r²SCAN+rVV10 predicts that CaBeB (calcium beryllium boride) (Pmma) has a volume of 14.7 Å³/atom.
HSE gives Ta3Ir3ZnSb2 (tantalum iridium zinc antimonide) (Imm2) a volume of 19.0 Å³/atom.